[rev-vdW-DF2] reaction Cu(hfac)2* → Cu(hfac)* + hfac* on Al-terminated θ-CuAl2(001) precovered with 1.6 CH3CH(CH2)CH3 per nm², 1.83 nm² cell, hfac: hexafluoroacetylacetonate (remark: the layer has a lower arrangement that the search missed; the saddle has no imaginary mode on a rigid slab; the surface itself rearranges): Cu-O distance in the transition state (breaking bond) = 2.74 Å, net Bader charge on the adsorbate in the transition state = -5.32 e, zero-point correction to the forward barrier = -0.01 eV